Computed values

reaction of surface-bound Si₂H₆ with one iodine adatom to yield SiH₃SiH₂ and HI, both adsorbed, on the Si-terminated (210) face of HfSi (b axis shortest, a axis longest) by optB88-vdW//rev-vdW-DF2 (remark: not checked against measurements) → reaction energy (each species adsorbed separately) 0.95 eV
bare Cu(110), reaction SiMe3(NMe2) → SiMe3* + NMe2* (SiMe3(NMe2) = (dimethylamino)trimethylsilane), 1.08 nm² cell by optB88-vdW//r2SCAN+rVV10 (remark: not checked against measurements) → reaction energy (from the separated reactants to the adsorbed products) -0.82 eV